DFT results

r2SCAN + Kubo-Greenwood on PBEsol geometries run on amorphous Ru48Ta12C40, melt-quenched, atoms at rest (remark: this method missed its lab check on glasses; some light atoms bonded to each other; a learned potential made the glass) finished: resistivity at 0 K = 193 μΩ-cm
LAK with a full core hole on r2SCAN geometries run on amorphous In-Ga oxide (In:Ga = 3:1), O atom (neighbours Ga at 1.81 Å (which has 4 O), In at 2.09 Å (6 O), In at 2.13 Å (5 O)), defect-free, quenched sample 6, 1 eV broadening, energy scale calibrated to ZnO's measured peak (remark: such values missed their lab check; a learned potential made the glass) finished: energy position of peak 5 of 5 in the O K-edge X-ray absorption near-edge structure = 547.0 eV